{"compound": "NiSi₂", "space_group": "Fm3̄m, No. 225", "system": "interstitial H atom", "method": "LAK + defect scattering theory", "remark": "not checked against measurements; the real crystal may never be dilute in its defects; another form may be the real one", "dρ_0/dc (c → 0) [μΩ cm per at.%]": 0.570}
{"compound": "oxygen-deficient ferroelectric o-phase HfO₂ (Pca2_1), uncompensated, O-site vacancy fraction 1.56%", "system": "(111) film at 0% biaxial strain, Hf32O63 cell, uniform polarization reversal with oxygen crossing the cation planes, through Pbcm", "method": "HSE06 on r²SCAN+rVV10 geometries", "remark": "not checked against measurements", "polarization reversal barrier [meV per formula unit]": 192.9}
{"compound": "non-crystalline In–Ga–Zn oxide with [In]:[Ga]:[Zn] = 4:1:1", "system": "O atom (of a hydroxyl; neighbours Zn at 2.02 Å (which has 4 O), In at 2.25 Å (5 O), In at 2.40 Å (5 O); H at 0.992 Å; 0.99 Å from the defect) at interstitial H (charge +1; as a hydroxyl; nearest metals Zn at 2.5 Å, In at 2.6 Å, Ga at 2.6 Å, In at 2.7 Å and In at 3.0 Å)", "method": "HSE06 on r²SCAN geometries", "remark": "such values missed their lab check; a learned potential made the glass", "C_Q(¹⁷O) [MHz]": -4.37, "quadrupolar asymmetry": 0.24}
{"compound": "amorphous SiO2 with 4.1 OH per nm², carrying the product of O-H* + Ru(dmpd)2 → O-Ru(dmpd)* + Hdmpd", "system": "reaction Ru(dmpd)* + H2 → RuH(dmpd)* + H* (with that H on an atom that held the fragment), 1.45 nm² cell", "method": "HSE06-D3(BJ)//r²SCAN+rVV10", "remark": "not checked against measurements; one patch of a glass that a learned potential made; the precursor's own reaction is doubtful; the slab has a lower form", "Ea from the adsorbed state [eV]": 0.79, "apparent barrier (transition state vs. separated reactants) [eV]": 0.22, "adsorbed-product state energy with respect to the isolated reactants [eV]": -0.09}
{"compound": "Ru(0001) (clean surface)", "system": "surface Ru atom (bonded to 9 Ru, and to I of the adsorbate; level with the adsorbate-free surface's top heavy atom; one of 8 alike) beside intact adsorbed HfI4, coverage 0.99 per nm²", "method": "PBEsol ΔSCF on r²SCAN+rVV10 geometries", "remark": "its lab check passed, but had no case like this; partly dissociated, with a bond stretched by over 18%", "Ru 3d5/2 binding energy (referenced to the Fermi level, calibrated to one measured line) [eV]": 279.69, "Ru 3d5/2 chemical shift referenced to the substrate's own Ru 3d5/2 line [eV]": -0.30}
{"compound": "reaction SnHBr⁺(g) → SnBr⁺(g) + H(g)", "method": "ωB97M-V//ωB97X-D3(BJ)", "remark": "not checked against measurements", "0 K dissociation energy [eV]": 0.66}
{"compound": "wurtzite Al₀.₆₇Sc₀.₃₃N doped with 16.7% Ga on the cation sites", "system": "(0001) film at +1% biaxial strain, one quasi-random Al24Sc16Ga8N48 cell, uniform polarization reversal through the layered hexagonal structure", "method": "HSE06 on r²SCAN+rVV10 geometries", "remark": "not checked against measurements", "polarization reversal barrier [meV per formula unit]": 208.4}
{"compound": "bilayer of PtSSe (S-Pt-Se from the bottom) on H-MoTe2 midway between AbA BcA and AbA CaB stacking", "system": "sites lettered from the bottom, anions in capitals, strained to a common lattice", "method": "HSE06-D3(BJ) on r²SCAN+rVV10 geometries", "remark": "not checked against measurements", "electrostatic potential step Δφ across the slab (vacuum above minus below) [mV]": 539.1}
{"compound": "PtCl dissociation step (PtCl* → Pt* + Cl*) on PtSi(011) with Si termination in the b < a < c setting", "method": "rev-vdW-DF2", "remark": "an earlier saddle may be higher", "Pt-Cl separation at the saddle point for the dissociating bond [Å]": 3.81, "imaginary frequency of the transition state (magnitude, rigid slab) [cm⁻¹]": 37, "net Bader charge of the adsorbate at the transition state [e]": -1.39, "ΔE_ZPE‡ for the forward reaction [eV]": 0.00}
{"compound": "removal of CO from gaseous Ir(CO)(N₂) to leave Ir(N₂)", "method": "CCSD(T)//ωB97X-D3(BJ)", "remark": "not checked against measurements", "BDE at 0 K [eV]": 2.82}
{"compound": "β-Ga₂O₃", "system": "interstitial Ni atom", "method": "DD-RSH-CAM", "remark": "a lower state may be missing; less sure for a partly filled d or f shell; a charge may not be stable; the carriers may be the host's own; the host's gap may be too wide; this method missed its lab check", "(3+/4+) defect level above the top of the valence band [eV]": 0.91, "(3+/4+) defect level below the bottom of the conduction band [eV]": 4.83}
{"compound": "reaction SiH3N(CH3)2* → SiH2N(CH3)2* + H* on Co/Si-terminated CoSi(100) precovered with 1.3 iPr-amd per nm²", "system": "1.56 nm² cell, iPr-amd: N,N'-diisopropylacetamidinate", "method": "r²SCAN+rVV10//rev-vdW-DF2", "remark": "the same calculation in rev-vdW-DF2 missed its lab check on clean surfaces' barriers; the slab's lower magnetic state isn't used", "apparent activation barrier, referenced to the gas-phase reactant [eV]": -1.36}
{"compound": "second transition state in the aqueous cleavage of the Si-F bond of Si(OH)F2-F by OH⁻", "system": "3 further explicit waters, etchant at 1 mol/L, associative path; at this point: Si-F breaks", "method": "B3LYP-D4/C-PCM", "interatomic distance r(Si-F) for the bond to the departing group [Å]": 2.474, "magnitude of the unstable-mode frequency [cm⁻¹]": 125}
{"compound": "cubic In₂O₃", "system": "Co dopant on an In site, charge +1, spin 1/2, on the In site with 6 O at a mean 2.18 Å, about S6 symmetry, nucleus: In with 6 O at 2.11 to 2.22 Å, 3.82 Å from the atom with the most spin, mean of 6 alike", "method": "r²SCAN on HSE06 geometries", "remark": "the isotropic part lacks core polarization", "A_iso(¹¹⁵In) [MHz]": 17.0, "axial component of the ¹¹⁵In hyperfine tensor, (A∥ − a_iso)/2 [MHz]": 1.04}
{"compound": "the gas-phase dissociative ionization e⁻ + Zr(OH)3 → Zr(OH)2⁺ + OH + 2 e⁻", "method": "r²SCAN-D4//ωB97X-D3(BJ)", "remark": "not checked against measurements", "reaction threshold energy from thermochemistry at 0 K [eV]": 11.69}
{"compound": "AlRe₂", "space_group": "I4/mmm, No. 139", "system": "0.2 at.% excess Al", "method": "PBEsol + transition-state theory with r²SCAN vibrations", "remark": "the same calculation in r2SCAN missed its lab check on diffusion in compounds; a lower path may exist", "Arrhenius activation energy of the basal-plane mass-transport diffusion coefficient of Al (not the tracer coefficient) at 300 °C [eV]": 3.66, "log10 of the mass-transport (not tracer) diffusion coefficient of Al in cm²/s at 100 °C in the basal plane": -53.0, "log10 of the mass-transport (not tracer) diffusion coefficient of Al in cm²/s at 300 °C in the basal plane": -35.8, "log10 of the mass-transport (not tracer) diffusion coefficient of Al in cm²/s at 400 °C in the basal plane": -31.0}
{"compound": "Pca21-phase ZrO₂ in which Ge fills adjacent cation planes normal to b in turn, on 6.25% of the cation sites", "system": "stress-free, Zr30Ge2O64 cell, uniform polarization reversal with the polar and spacer layers swapping roles", "method": "r²SCAN+rVV10", "remark": "not checked against measurements; the path passes a structure below both polar states", "polarization reversal barrier [meV per formula unit]": 4.9}
{"compound": "first transition state in the aqueous cleavage of the Si-N bond of Si(NH2)3-NHSiH3 (a cluster model of silicon nitride) by H2O2 (keeping its O-O bond)", "system": "3 further explicit waters, etchant at 1 mol/L, associative path; at this point: Si-O forms", "method": "ωB97M-V/SMD//B3LYP-D4", "Wiberg index of the scissile Si–N bond to the leaving group": 0.80, "IAO atomic charge at the Si centre [e]": 1.75, "leaving N atom charge (IAO) [e]": -1.18, "WBI(Si–O, forming)": 0.11}
{"compound": "low-density a-InGaZnO₄ (ρ = 5.24 g/cm³)", "system": "O atom (neighbours Zn at 1.97 Å (which has 4 O), Zn at 1.99 Å (4 O), In at 2.15 Å (4 O), In at 2.20 Å (6 O); 2.56 Å from the defect) at an O vacancy holding one H (charge +1; as H on metal; the missing O was bonded to 2 In and 1 Zn; nearest metals In at 2.0 Å, In at 2.1 Å, Zn at 2.2 Å, Zn at 3.1 Å and Ga at 3.2 Å)", "method": "LAK on r²SCAN geometries", "remark": "such values missed their lab check; a learned potential made the glass", "C_Q(¹⁷O) [MHz]": 1.87, "quadrupolar asymmetry": 0.81}
{"compound": "isolated slab with 8 metal-atom layers built from bulk ferroelectric Pca21 HfO₂ in the (011) orientation", "system": "polar axis c, with 2 × (OH⁻ added on the positive face and H⁺ added on the negative face) per 37 Å² cell", "method": "HSE06 on r²SCAN+rVV10 geometries", "remark": "not checked against measurements; it may have no barrier to the lower form; sensitive to the arrangement of H; only metastable", "E_vac(P+ face) − E_vac(P− face) [eV]": 0.75}
{"compound": "amorphous In-Ga-Zn oxide (In:Ga:Zn = 2:1:1)", "system": "In atom (bonded to 5 O; 3.34 Å from the defect) at interstitial H (charge -1; as H on metal; nearest metals Ga at 1.6 Å, Zn at 2.4 Å, In at 2.7 Å, In at 3.3 Å and In at 3.3 Å)", "method": "r2SCAN", "remark": "such values missed their lab check, which had only other elements; a learned potential made the glass; usually not the lowest form at this charge", "¹¹⁵In quadrupolar coupling constant C_Q [MHz]": 165, "quadrupolar asymmetry": 0.28}
{"compound": "gaseous MoO2(OMe)⁺", "system": "cation of: methoxodioxomolybdenum", "method": "ωB97M-V//ωB97X-D3(BJ)", "spin multiplicity of the ground state": 1}
{"compound": "non-crystalline In–Ga–Zn oxide with [In]:[Ga]:[Zn] = 2:2:1", "system": "O atom (bonded to 4 In at 2.09 to 2.39 Å), defect-free, quenched sample 7", "method": "LAK on r²SCAN geometries", "remark": "such values missed their lab check; a learned potential made the glass", "C_Q(¹⁷O) [MHz]": -1.04}
{"compound": "isolated neutral Ca–Ge diatomic system", "system": "lowest electronic state found, head-on collision, by centre-of-mass energy", "method": "scalar-relativistic PBE0", "remark": "not checked against measurements", "classical turning point at 1000 eV [Å]": 0.525, "classical turning point at 3000 eV [Å]": 0.3573}